Task: estimate the vdW-DF-cx result for Ni3Al4 [C2/m] (applied [001]–[010] shear of +1.5%).
Answer: density of states within about 0.2 eV of the Fermi level 0.493 states/eV per atom

Q: What does AM05 give for CoAl3 [Pm-3m]?
A: The density of states within about 0.2 eV of the Fermi level is 0.370 states/eV per atom.